DFT results

Task: estimate the DFT-r2SCAN result for the 119Sn Mössbauer spectrum of Nb14VSn [No. 123].
Answer: isomer shift (IS) at the Sn site relative to CaSnO3 or SnO2 1.42 mm/s, Sn quadrupole splitting 0.10 mm/s, Vzz(Sn) -1.18 ×10²¹ V/m² and asymmetry parameter η of the Sn EFG tensor 0.00

Q: What does r2SCAN+rVV10 give for C10H16O4 [No. 4]?
A: The atomic volume is 7.9 Å^3/atom.

Q: What does DFT-r2SCAN give for Sc4AgIn [No. 12]?
A: The DOS at the Fermi level is 0.48 per eV per atom.

Task: estimate the DFT-r2SCAN result for Y3Rh2PtSn3 [P-62m].
Answer: DOS at the Fermi level 0.50 per eV per atom

Q: What does DFT-r2SCAN give for La5Zn2In5 [No. 12]?
A: The Vzz(Zn) is 3.75 ×10²¹ V/m², the asymmetry parameter η of the Zn EFG tensor is 0.44, the modulus of the zinc nuclear quadrupole coupling e²Qq/h is 11.1 MHz and the maximum zinc nuclear quadrupole resonance (NQR) frequency is 3.20 MHz.

Task: estimate the r2SCAN+rVV10 result for CaSnAs [No. 129].
Answer: Vzz(As) 18.7 ×10²¹ V/m², asymmetry parameter η of the As EFG tensor 0.00, modulus of the arsenic nuclear quadrupole coupling e²Qq/h 140 MHz and maximum arsenic nuclear quadrupole resonance (NQR) frequency 70.2 MHz

Task: estimate the r2SCAN+rVV10 result for NaSr2NpTe4 [No. 10].
Answer: spacing between the uppermost valence band and the next one of like spin 0.14 eV

Q: What does DFT-r2SCAN give for ErZn2 [No. 74]?
A: The reflectance at 450 nm is 43 %, the reflectance at 550 nm is 55 %, the reflectance at 633 nm is 58 % and the reflectance at 650 nm is 61 %.

Task: estimate the DFT-r2SCAN result for Sc4IrBi2 [No. 140].
Answer: Sc 3d orbital occupancy per atom 1.8, Sc 3d-band center vs. EF (occupied states) -1.82 eV, Ir 5d orbital occupancy per atom 8.0, Ir 5d-band center vs. EF (occupied states) -3.11 eV, Bi 6s orbital occupancy per atom 1.7 and Bi 6s-band center vs. EF (occupied states) -10.70 eV

Q: What does DFT-r2SCAN give for CuZn3Ga [No. 63]?
A: The real permittivity ε′ at 633 nm is -14 and the imaginary part of the dielectric function at 633 nm is 37.

Task: estimate the DFT-r2SCAN result for Sc2IrGa3 [Fmmm].
Answer: plasma energy 3.82 eV, Fermi-surface rms average of vF 4.85 ×10⁵ m/s, figure of merit ρ0λ 17.4 ×10⁻¹⁶ Ω m², lowest free-carrier plasma energy 3.18 eV, max. plasma freq. 4.62 eV and figure of merit ρλ along the optimal transport axis 12.0 ×10⁻¹⁶ Ω m²

Q: What does DFT-r2SCAN give for Ti6Ru5Ir [No. 71]?
A: The elastic stiffness C11 is 386 GPa, the elastic stiffness C12 is 129 GPa, the elastic stiffness C13 is 188 GPa, the elastic stiffness C22 is 445 GPa, the elastic stiffness C23 is 128 GPa and the elastic stiffness C33 is 386 GPa.